DFT results

Task: estimate the HSE06 hybrid DFT result for a Si vacancy near the interface of pseudomorphic Si on Si0.75Ge0.25(001) (d = 2.1 Å from interface 1 into Si0.75Ge0.25, NN: 4 Si) (remark: one site in one model; a nearby site is lower; a lower state of another sort isn't counted; this method missed its lab check).
Answer: optical (vertical) defect level for charge +1 → 0, referenced to the valence band edge of Si0.75Ge0.25 0.14 eV, Franck-Condon relaxation energy in charge state 0 after the vertical transition from +1 0.11 eV, optical (vertical) defect level for charge 0 → +1, referenced to the valence band edge of Si0.75Ge0.25 -0.27 eV, Franck-Condon relaxation energy in charge state +1 after the vertical transition from 0 0.30 eV and ΔQ = (Σ mi ΔR_i²)^½ between charge states +1 and 0 5.4 amu^½ Å